formula & system & functional & remark & result \\
\hline
Si_2O≡Si dangling bond near the Si(001)/HfSiO$_4$ interface & 0.6 Å into the Si from interface 2, the lower (001) face of Si against HfSiO4, total charge 0, reaction: Si-H + H2O → Si-OH + H2 & RPBE & one path at one site in one model; not checked against measurements & energy of the initial state relative to the neutral passivated site alone and H2O in the gas 0.14 eV; energy of the transition state relative to the neutral passivated site alone and H2O in the gas 1.64 eV; energy of the final state relative to the neutral passivated site alone and H2O in the gas 0.17 eV \\
near-interface Si dangling bond with three C back-bonds at nitrided SiO$_2$ on polar-face 4H-SiC & 0.7 Å into the 4H-SiC from interface 1, the Si face, (0001), of 4H-SiC against nitrided SiO2, total charge 0, reaction: Si-F + H2O → Si-OH + HF & RPBE & one path at one site in one model; an end point may not be fully relaxed; the path dips below its start; not checked against measurements & energy of the initial state relative to the neutral passivated site alone and H2O in the gas 1.10 eV \\
SiO$_2$/Si(001) & Si dangling bond (backed by three Si, a centre of the Pb family) near the interface, 0.9 Å into the Si from interface 1, total charge 0, reaction: Si-Cl + H2O → Si-OH + HCl & HISS & one path at one site in one model; not checked against measurements & energy of the initial state relative to the neutral passivated site alone and H2O in the gas -0.03 eV \\